## amorphous cobalt-boron-carbon (74 at.% Co, 17 at.% B and 9 at.% C)
r2SCAN results
remark: a learned potential made the glass
mass density (ρ): 8.207 g/cm³
mean coordination: 11.8
average bond length: 2.370 Å
formation energy E_f: 0.125 eV per atom

## melt-quenched amorphous tungsten-silicon-nitrogen (52 at.% W, 21 at.% Si and 27 at.% N)
r2SCAN results
remark: a learned potential made the glass
mass density (ρ): 12.99 g/cm³
mean coordination: 9.24
average bond length: 2.614 Å
formation energy E_f: 0.0116 eV per atom

## melt-quenched amorphous Si-Ca-Al-Ge-O (cation ratio Si:Ca:Al:Ge = 57:18:13:12)
r²SCAN+rVV10 results
remark: a learned potential made the glass
mass density (ρ): 2.711 g/cm³
Young's modulus of elasticity: 65.8 GPa
average number of nearest neighbors per cation: 4.40
average bond length: 1.856 Å
formation energy E_f: -2.92 eV per atom

## melt-quenched amorphous silicon-phosphorus-tellurium-sulfur (5 at.% Si, 15 at.% P, 50 at.% Te and 30 at.% S)
r²SCAN+rVV10 results
remark: a learned potential made the glass
mass density (ρ): 4.235 g/cm³
Young's modulus of elasticity: 17.0 GPa
mean coordination: 2.37
average bond length: 2.474 Å
formation energy E_f: -0.0445 eV per atom

## amorphous Si64Ca28Al8 oxynitride with 40% N
r²SCAN+rVV10 results
remark: a learned potential made the glass
mass density (ρ): 2.850 g/cm³
Young's modulus of elasticity: 119 GPa
average number of nearest neighbors per cation: 4.61
average bond length: 1.976 Å
formation energy E_f: -2.34 eV per atom

## melt-quenched amorphous La-Ti-Zr-Hf-O (cation ratio La:Ti:Zr:Hf = 27:25:25:23)
r²SCAN+rVV10 results
remark: a learned potential made the glass
mass density (ρ): 6.195 g/cm³
Young's modulus of elasticity: 115 GPa
average number of nearest neighbors per cation: 6.43
average bond length: 2.199 Å
formation energy E_f: -3.65 eV per atom

## amorphous nickel-tungsten-boron (50 at.% Ni, 17 at.% W and 33 at.% B)
r2SCAN results
remark: a learned potential made the glass
mass density (ρ): 10.77 g/cm³
mean coordination: 11.6
average bond length: 2.394 Å
formation energy E_f: -0.0821 eV per atom

## melt-quenched amorphous Si29.9La8.4O40.1N21.6
r²SCAN+rVV10 results
remark: a learned potential made the glass
mass density (ρ): 3.647 g/cm³
Young's modulus of elasticity: 103 GPa
average number of nearest neighbors per cation: 4.66
average bond length: 1.975 Å
formation energy E_f: -2.44 eV per atom

## melt-quenched amorphous germanium-tellurium-selenium (37 at.% Ge, 26 at.% Te and 37 at.% Se)
r²SCAN+rVV10 results
remark: a learned potential made the glass
mass density (ρ): 4.820 g/cm³
Young's modulus of elasticity: 22.9 GPa
mean coordination: 2.73
average bond length: 2.501 Å
formation energy E_f: -0.0893 eV per atom

## melt-quenched amorphous molybdenum-cobalt-tungsten-boron (45 at.% Mo, 10 at.% Co, 5 at.% W and 40 at.% B)
r2SCAN results
remark: a learned potential made the glass
mass density (ρ): 9.197 g/cm³
mean coordination: 11.5
average bond length: 2.525 Å
formation energy E_f: -0.0851 eV per atom

## melt-quenched amorphous Nb-La-O (cation ratio Nb:La = 62:38)
r²SCAN+rVV10 results
remark: a learned potential made the glass
mass density (ρ): 5.317 g/cm³
Young's modulus of elasticity: 77.9 GPa
average number of nearest neighbors per cation: 6.42
average bond length: 2.218 Å
formation energy E_f: -3.23 eV per atom

## melt-quenched amorphous Hf-Ta-La-O (cation ratio Hf:Ta:La = 75:20:5)
r²SCAN+rVV10 results
remark: a learned potential made the glass
mass density (ρ): 9.002 g/cm³
Young's modulus of elasticity: 135 GPa
average number of nearest neighbors per cation: 6.41
average bond length: 2.111 Å
formation energy E_f: -3.58 eV per atom